* N2H4 adsorption on NH2- and H-covered Si(100)-2×1, one NH2 and one H per dimer, all NH2 on the same side of the row, associative (non-dissociative) adsorption at 0.85 nm⁻²: r2SCAN+rVV10 slab deformation energy 0.09 eV, deformation energy of the adsorbate 0.00 eV, adsorbate-surface interaction energy relative to the deformed fragments -0.60 eV, nonlocal dispersion component of E_ads -0.16 eV, ΔZPE_ads 0.05 eV, ω_max of the adsorbate (harmonic) 3546 1/cm
* atomic F adsorbed on fluorinated monoclinic HfO2(-111), with 18.3 F per nm², coverage 0.76 per nm²: r2SCAN+rVV10 (remark: the surface is metastable, as it has a lower form; a bond of the surface opens) slab deformation energy 3.80 eV, adsorbate-surface interaction energy relative to the deformed fragments -5.85 eV, nonlocal dispersion component of E_ads 0.10 eV, ΔZPE_ads 0.06 eV, ω_max of the adsorbate (harmonic) 439 1/cm
* AlMe2Cl adsorbed on amorphous SiO2 with 4.1 Si-CH3 per nm², associative (non-dissociative) adsorption at 0.69 nm⁻²: r2SCAN+rVV10 (remark: one small patch, and a learned potential made the glass) slab deformation energy 0.18 eV, deformation energy of the adsorbate 0.31 eV, adsorbate-surface interaction energy relative to the deformed fragments -1.48 eV, nonlocal dispersion component of E_ads -0.30 eV
* HfBr4 adsorbed on hydroxylated α-Al2O3(0001), with 15.3 bridging OH per nm², coverage 0.73 per nm², intact: r2SCAN+rVV10 slab deformation energy 1.88 eV, deformation energy of the adsorbate 3.64 eV, adsorbate-surface interaction energy relative to the deformed fragments -8.25 eV, nonlocal dispersion component of E_ads -0.69 eV, ΔZPE_ads 0.02 eV, ω_max of the adsorbate (harmonic) 204 1/cm